compound	functional	remark	result
the reaction MoO2(C2H5)Cl* + H* → MoO2Cl* + C2H6* on Mo(110)	rev-vdW-DF2	further bonds break past the saddle	Mo-C bond length in the transition state (breaking bond) 2.29 Å; C–H distance in the transition state, forming bond 1.44 Å; magnitude of the imaginary vibrational wavenumber at the saddle point, slab kept rigid 684 1/cm; net Bader charge of the adsorbate at the transition state -1.82 e; zero-point energy correction to the forward activation energy 0.04 eV
reaction Mo(cyclo[CCHCHCHCHCH])* → Mo* + cyclo[CCHCHCHCHCH]* on Mo/N-terminated β-Mo2N(001)	rev-vdW-DF2	-	Mo-C bond length in the transition state (breaking bond) 2.80 Å; magnitude of the imaginary vibrational wavenumber at the saddle point, slab kept rigid 64 1/cm; net Bader charge of the adsorbate at the transition state -0.79 e; zero-point energy correction to the forward activation energy -0.07 eV
reaction Mo(Cp)* + H* → Mo* + CpH* on Mo/Si-terminated tetragonal MoSi2(110)	rev-vdW-DF2	the saddle has no imaginary mode on a rigid slab; the saddle is only one stage's, and another may be higher; DFT didn't follow the whole path	Mo-C bond length in the transition state (breaking bond) 3.13 Å; C–H distance in the transition state, forming bond 1.11 Å; net Bader charge of the adsorbate at the transition state -0.31 e; zero-point energy correction to the forward activation energy 0.09 eV